Calculations on interstitial W in Al8SbAs7 (F-43m) (an ordered alloy) with HSE06 (remark: a lower state may be missing; spin-orbit coupling matters here, and is left out; less sure for a partly filled d or f shell; this method missed its lab check) yield a (+/2+) charge transition level above the VBM of 0.35 eV, a (+/2+) charge transition level below the CBM of 1.31 eV, a (0/+) charge transition level above the VBM of 1.02 eV and a (0/+) charge transition level below the CBM of 0.64 eV.

Calculations on C on O's site next to Sn on Hf's site in monoclinic HfO2 (P21/c) (on the O site with 4 Hf neighbours at a mean 2.20 Å, net spin 1 μB at charge -1 and 0 μB at charge -2) with HISS (remark: one charge is never the lowest (negative U); this method missed its lab check) yield a (2−/−) charge transition level above the VBM of 3.71 eV and a (2−/−) charge transition level below the CBM of 2.86 eV.

With DD-r2SCAN, we obtain for Al on Mg's site next to N on O's site in MgO (Fm-3m) (in its lowest form at each charge) (remark: the pair may not be bound; not checked against measurements) a (+/2+) charge transition level above the VBM of 1.53 eV, a d(ET − EV)/dp, +2/+1 level of -22 meV/GPa and a d(EC − ET)/dp, +2/+1 level of 86 meV/GPa.

With DD-r2SCAN, we obtain for the H interstitial neighboring a Si-on-Al substitution in alpha-Al₂O₃ (net spin 1 μB at charge +1 and 0 μB at charge 0, in a metastable form at charge 0) (remark: one charge is never the lowest (negative U)) a (0/+) charge transition level above the VBM of 5.64 eV and a (0/+) charge transition level below the CBM of 4.51 eV.